Simulation summary

We ran PBEsol on HSE06 geometries on a Ba atom occupying a Hf lattice site complexed with a Cu interstitial (Ba$_{\mathrm{Hf}}$–Cu$_{\mathrm{i}}$) in monoclinic HfO$_{2}$ (space group P2$_{1}$/c) (charge +1, spin 1, about C1 symmetry, nucleus: Cu with 4 O at 1.90 to 1.93 Å and 2 Hf at 2.55 to 2.56 Å, part of the defect and with the most spin) (remark: transition-metal guests' couplings missed their lab check; the orbital term is left out, and may be large) and found that its axial ⁶³Cu hyperfine coupling b (A∥ = a + 2b) is -100 MHz.
When a Cu atom occupying a Zn lattice site complexed with a Li interstitial (Cu$_{\mathrm{Zn}}$–Li$_{\mathrm{i}}$) in ZnO (charge +1, spin 1/2, about C1 symmetry, nucleus: Cu with 4 O at 1.87 to 2.29 Å and 1 Li at 2.41 Å, part of the defect and with the most spin) is calculated with PBEsol on HSE06 geometries (remark: transition-metal guests' couplings missed their lab check; the orbital term is left out, and may be large), the axial ⁶³Cu hyperfine coupling b (A∥ = a + 2b) is -187 MHz.
We ran r2SCAN on HSE06 geometries on a Cu atom occupying a Ga lattice site (Cu$_{\mathrm{Ga}}$) in GaP (charge 0, spin 1, about C3v symmetry, nucleus: Cu with 4 P at 2.27 to 2.32 Å, part of the defect and with the most spin) (remark: transition-metal guests' couplings missed their lab check; sensitive to the k-mesh; rough, as it's sensitive to the k-mesh; the orbital term is left out, and may be large) and found that its axial ⁶³Cu hyperfine coupling b (A∥ = a + 2b) is -28.5 MHz.
We ran hybrid DFT (HSE06) on a Cu atom occupying a Ge lattice site (Cu$_{\mathrm{Ge}}$) in argutite (GeO$_{2}$) (charge -2, spin 1/2, about C2h symmetry, nucleus: Cu with 6 O at 1.95 to 2.05 Å, part of the defect and with the most spin) (remark: transition-metal guests' couplings missed their lab check; the orbital term is left out, and may be large) and found that its axial ⁶³Cu hyperfine coupling b (A∥ = a + 2b) is 277 MHz.